DFT results

[DFT (r2SCAN)] AgCuSe2 (#14), point defect V_Ag^0: change of the net moment by a vacancy = 0.00 μB